Computed values

TaPt$_{5}$Si in P4/nmm, #129 by r2SCAN → crystallographic density D$_{x}$ 18.12 g/cc, decomposition energy (negative if stable) 3 meV/atom, atomisation energy per atom 6.63 eV/atom, density of states at the Fermi level 0.32 per eV per atom
NdPt$_{3}$Si in P4mm, #99 by r2SCAN → crystallographic density D$_{x}$ 13.77 g/cc, decomposition energy (negative if stable) -39 meV/atom, density of states at the Fermi level 0.50 per eV per atom
Ni$_{3}$Te$_{2}$ in P2$_{1}$/m, #11 by r2SCAN → crystallographic density D$_{x}$ 8.27 g/cc, decomposition energy (negative if stable) 13 meV/atom, atomisation energy per atom 3.85 eV/atom, density of states at the Fermi level 0.74 per eV per atom
TbIrSb in F$\bar{4}$3m, #216 by r2SCAN → crystallographic density D$_{x}$ 11.19 g/cc, decomposition energy (negative if stable) 79 meV/atom, density of states at the Fermi level 0.91 per eV per atom
CaNpO4 in C2/m by r2SCAN → crystallographic density D$_{x}$ 7.42 g/cc, decomposition energy (negative if stable) 21 meV/atom, atomisation energy per atom 6.20 eV/atom
Mg$_{7}$(HPO$_{4}$)$_{4}$(PO$_{4}$)$_{2}$ in P$\bar{1}$, #2 by r2SCAN → crystallographic density D$_{x}$ 2.97 g/cc, decomposition energy (negative if stable) -8 meV/atom, atomisation energy per atom 5.24 eV/atom
β-ZrSi in Cmcm, #63 by PBE → crystallographic density D$_{x}$ 5.59 g/cc, decomposition energy (negative if stable) -93 meV/atom, atomisation energy per atom 6.32 eV/atom, density of states at the Fermi level 0.26 per eV per atom; vs experiment: ZrSi (B27 orthorhombic, Pnma): density = 5.56 g/cm³
Na$_{3}$YCl$_{6}$ in R$\bar{3}$, #148 by r²SCAN+rVV10 → crystallographic density D$_{x}$ 2.33 g/cc, atomisation energy per atom 3.92 eV/atom
CaYPd$_{6}$ in P4/mmm, #123 by r2SCAN → crystallographic density D$_{x}$ 9.29 g/cc, decomposition energy (negative if stable) 26 meV/atom, atomisation energy per atom 4.55 eV/atom, density of states at the Fermi level 0.55 per eV per atom
Ba$_{4}$Sc$_{2}$Si$_{2}$O$_{11}$ in R$\bar{3}$m, #166 by r2SCAN → crystallographic density D$_{x}$ 5.27 g/cc, decomposition energy (negative if stable) 7 meV/atom, atomisation energy per atom 6.40 eV/atom
AgSe in C2/m, #12 by r²SCAN+D4 → crystallographic density D$_{x}$ 6.56 g/cc, decomposition energy (negative if stable) 108 meV/atom, density of states at the Fermi level 0.19 per eV per atom
Y$_{6}$FeSb$_{2}$ in Pmm2, #25 by r²SCAN+rVV10 → crystallographic density D$_{x}$ 5.65 g/cc, decomposition energy (negative if stable) 21 meV/atom, atomisation energy per atom 4.71 eV/atom
IrK3Cl6 in P-31c by r2SCAN → crystallographic density D$_{x}$ 2.77 g/cc, atomisation energy per atom 3.38 eV/atom
CaIn$_{2}$S$_{4}$ in Fd$\bar{3}$m, #227 by r2SCAN → crystallographic density D$_{x}$ 3.80 g/cc, decomposition energy (negative if stable) 64 meV/atom, atomisation energy per atom 3.86 eV/atom; vs experiment: density = 4.198 g/cm³ (spinel, X-ray density)
CuZnS2 in P-4m2 by r2SCAN → crystallographic density D$_{x}$ 4.37 g/cc, decomposition energy (negative if stable) 36 meV/atom, atomisation energy per atom 3.42 eV/atom, density of states at the Fermi level 0.42 per eV per atom
Zr$_{2}$AsTe$_{2}$ in R$\bar{3}$m, #166 by r2SCAN → crystallographic density D$_{x}$ 6.28 g/cc, decomposition energy (negative if stable) -15 meV/atom, atomisation energy per atom 4.94 eV/atom, density of states at the Fermi level 0.34 per eV per atom
TbNiZn in Cmcm, #63 by r2SCAN → crystallographic density D$_{x}$ 8.54 g/cc, decomposition energy (negative if stable) 74 meV/atom, density of states at the Fermi level 0.60 per eV per atom
La2H2Se in P-3m1 by r2SCAN → crystallographic density D$_{x}$ 5.80 g/cc, decomposition energy (negative if stable) -21 meV/atom, atomisation energy per atom 4.38 eV/atom, density of states at the Fermi level 0.19 per eV per atom
SrCaZnF6 in Cmc21 by LDA → crystallographic density D$_{x}$ 4.40 g/cc